Calculated properties

Formula & Case & Method & Remark & Result \\
\hline
clean TiN(100) surface & tricarbonyl(2,3-dimethylbutadiene)ruthenium adsorbed on a full inhibitor layer of acetic acid (bound by AcOH → C2H3O2* + ½ H2; 5.6 per nm²), less one molecule per cell,, 1.78 nm² supercell, gas pressure 10 Pa & transition-state theory on r2SCAN+rVV10 & not checked against measurements; with estimated vibrations & log10 of the equilibrium fractional coverage by the intact molecule, ignoring reactions (250 °C) -4.6 \\
bare W(110) & pentakis(dimethylamido)tantalum adsorbed on a full inhibitor layer of bis(dimethylamino)dimethylsilane (bound by SiMe2(NMe2)2 → SiC4H12N* + C2H6N*; 1.3 per nm²), 1.48 nm² cell, gas at 10 Pa & transition-state theory on rev-vdW-DF2//r2SCAN+rVV10 & not checked against measurements; with estimated vibrations & log10 of the equilibrium fractional coverage by the intact molecule, ignoring reactions (250 °C) -10.7 \\
2×1-reconstructed Si(100) with both atoms of each dimer terminated by one H apiece & Mo(CO)6 adsorbed, 1.18 nm² supercell, gas pressure 10 Pa & transition-state theory on rev-vdW-DF2//r2SCAN+rVV10 & not checked against measurements & log10 of the equilibrium fractional coverage by the intact molecule, ignoring reactions (250 °C) -10.1 \\
amorphous SiO2 with 4.1 OH per nm² & MoO2Cl2 adsorbed on a full inhibitor layer of (3-aminopropyl)triethoxysilane (bound by APTES + H* → SiC7H18NO2* + C2H6O; 1.4 per nm²), less one molecule per cell,, 1.45 nm² cell, gas at 10 Pa & transition-state theory on ωB97M-V//r2SCAN+rVV10 & not checked against measurements; one patch of a glass that a learned potential made; the slab has a lower form; with estimated vibrations & log10 of the equilibrium fractional coverage by the intact molecule, ignoring reactions (400 °C) -4.6 \\
clean Ru(0001) & (1-ethyl-1,4-cyclohexadiene)(ethylbenzene)ruthenium adsorbed on a full inhibitor layer of trimethoxy(propyl)silane (bound by Si(nPr)(OMe)3 → SiC6H15O3* + ½ H2; 1.9 per nm²), 1.57 nm² supercell, gas pressure 10 Pa & transition-state theory on r2SCAN+rVV10 & not checked against measurements; with estimated vibrations & log10 of the equilibrium fractional coverage by the intact molecule, ignoring reactions (250 °C) -7.8 \\
amorphous Al$_{2}$O$_{3}$ surface with an OH density of 7.2 nm⁻² & bis(ethylcyclopentadienyl)ruthenium adsorbed on a full inhibitor layer of (dimethylamino)trimethylsilane (bound by SiMe3(NMe2) + H* → SiC3H9* + C2H7N; 2.7 per nm²), less one molecule per cell,, 1.11 nm² supercell, gas pressure 10 Pa & transition-state theory on optB88-vdW//r2SCAN+rVV10 & not checked against measurements; one patch of a glass that a learned potential made; the slab has a lower form; with estimated vibrations & log10 of the equilibrium fractional coverage by the intact molecule, ignoring reactions (250 °C) -3.5 \\
clean Cu(111) & bis(cyclopentadienyl)ruthenium adsorbed on a full inhibitor layer of acetic acid (bound by AcOH → C2H3O2* + ½ H2; 6.7 per nm²), 1.48 nm² supercell, gas pressure 10 Pa & transition-state theory on r2SCAN+rVV10 & not checked against measurements; with estimated vibrations & log10 of the equilibrium fractional coverage by the intact molecule, ignoring reactions (250 °C) -8.9 \\
amorphous TiO$_{2}$ surface with an OH density of 4.1 nm⁻² & HfCl4 adsorbed on a full inhibitor layer of trimethoxy(propyl)silane (bound by Si(nPr)(OMe)3 + H* → SiC5H13O2* + CH4O; 2.0 per nm²), less one molecule per cell,, 1.46 nm² supercell, gas pressure 10 Pa & transition-state theory on HSE06-D3(BJ)//r2SCAN+rVV10 & not checked against measurements; one patch of a glass that a learned potential made; with estimated vibrations & log10 of the equilibrium fractional coverage by the intact molecule, ignoring reactions (250 °C) 0.0 \\